Simulation summary

| Compound | Symmetry | Functional | Remark | HfNbCrN3–HfTaCrN3 mixing energy (C2/m endmembers as reference) [meV/atom] |
|---|---|---|---|---|
| Hf2TaNbCr2N6 | C2 | HISS | doubtful | -10.22 |